At the DFT-r2SCAN level, Zr2WAu (space group Fm-3m) shows a near-Fermi-level density of states (DOS, window half-width ≈ 0.2 eV) of 0.746 states/eV per atom and an average vF of 4.201 10⁵ m/s.